## Sc3InN4 (C2/m)
DFT-PBEsol results
hole eff. mass (directional harmonic avg.): 0.420 m0

## monoclinic SiGe₃O₈ (C2, #5), under uniaxial strain of +1% in the [010] direction
DFT-PBE results
hole eff. mass (directional harmonic avg.): 2.662 m0